Calculated properties

When monoclinic Nb2CsO5F in #9 is calculated with DD-r²SCANH with spin-orbit coupling, the excess of the least direct gap over the band gap by DD-r2SCANH is 0.20 eV.
When SrCaPd2H4 in P4mm is calculated with DFT-r2SCAN, the net magnetic moment is 0.0 μB/atom.